DFT results

r2SCAN+rVV10 predicts that a trigonal Na2LiCoH6(11-20) slab [P-3m1, no. 164] (7.5 Å film) has a calculated direct band gap of 1.783 eV. r²SCAN gives orthorhombic ScCuSnSe2Te [Cmcm, no. 63] (remark: doubtful: the gap is so narrow that the bands may be crossed or inverted) a calculated direct band gap of 0.688 eV. r2SCAN+D4 predicts that tetragonal LaBiO2Te [I4mm, no. 107] has a calculated direct band gap of 1.554 eV. HISS predicts that the (100) surface of Cs3AuGe4 [Pmmn] (17.8 Å film) has a calculated direct band gap of 0.855 eV. HISS gives monoclinic Ag4SiSe4 [Cm, no. 8] a calculated direct band gap of 1.758 eV. HSE gives an orthorhombic GaAlAsSb(010) slab [Pmm2, no. 25] (6.3 Å film) a calculated direct band gap of 1.089 eV. HSE predicts that orthorhombic Y2Se2Te [Immm, no. 71] has a calculated direct band gap of 2.613 eV. HSE predicts that a monoclinic Bi3GaO6(001) slab [P21/c, no. 14] (12.2 Å film) has a calculated direct band gap of 3.249 eV. GGA-PBEsol gives the (11-20) surface of CsSrBr3 [R-3] (8.1 Å film) a calculated direct band gap of 4.307 eV. HISS gives a tetragonal MgZn2Te3(100) slab [I-4m2, no. 119] (6.5 Å film) a calculated direct band gap of 3.036 eV. HISS+SOC predicts that orthorhombic MgCd2Zn2S5 [Imm2, no. 44] has a calculated direct band gap of 3.228 eV and an orientationally averaged effective hole mass (harmonic average) of 0.577 mₑ. r2SCAN+rVV10 gives an orthorhombic CaPb2Te3(010) slab [Immm, no. 71] (6.4 Å film) a calculated direct band gap of 1.746 eV. GLLB-SC predicts that monoclinic Ge2Si3 [C2/c, no. 15] has a calculated direct band gap of 1.643 eV. HSE06+D3 predicts that monoclinic InSeF [C2/m, no. 12] has a calculated direct band gap of 2.465 eV. HSE predicts that a hexagonal CsScS2(11-20) slab [P63/mmc, no. 194] (3.8 Å film) has a calculated direct band gap of 3.834 eV. MS0 gives a two-dimensional (2D) nanosheet of trigonal PbClI [P3m1, no. 156] (4 layers) a calculated direct band gap of 2.716 eV. HSE06+D3 predicts that monoclinic CuTeSeCl [P21/c, no. 14] has a calculated direct band gap of 2.118 eV. HSE12 predicts that a monoclinic TlZnCl3(001) slab [C2/m, no. 12] (14.6 Å film) (remark: doubtful: the cell may not be fully relaxed) has a calculated direct band gap of 5.620 eV. HSE12 predicts that a monoclinic CdHgZn2Te4(010) slab [Cm, no. 8] (8.8 Å film) has a calculated direct band gap of 2.491 eV. r2SCAN+D3(BJ) gives TiSn3S3Se5 [Pm] a calculated direct band gap of 0.578 eV. GW (G0W0 from r2SCAN) predicts that a hexagonal KZnSb(11-20) slab [P-6m2, no. 187] (4.5 Å film) has a calculated direct band gap of 2.698 eV. HSE06+D3 gives CdAt2 [P-3m1] a calculated direct band gap of 2.386 eV. vdW-DF2 gives a sheet of InGaSe2 [Pmm2] (2 layers) a calculated direct band gap of 0.577 eV. HSE gives a rhombohedral Ga5N2PAs2(11-20) slab [R3m, no. 160] (3.6 Å film) a calculated direct band gap of 2.880 eV.